Simulation summary

According to LAK on r2SCAN geometries, an O atom (bonded to 1 In, 1 Ga and 1 Zn; 3.55 Å from the defect) at an O vacancy (charge +2; the missing O was bonded to 2 Ga and 1 Zn; nearest metals Ga at 1.9 Å, Zn at 1.9 Å, Ga at 2.0 Å, Zn at 3.2 Å and Zn at 3.3 Å) in InGaZnO4 quenched into the amorphous state at 3 K ps⁻¹ (remark: such values missed their lab check; a learned potential made the glass) has a ¹⁷O NMR quadrupolar coupling parameter C_Q of 4.50 MHz.